When WSn3STe7 (Pm) is calculated with r2SCAN+rVV10, the avg. NN distance at the Sn site (8 neighbors) is 3.195 Å.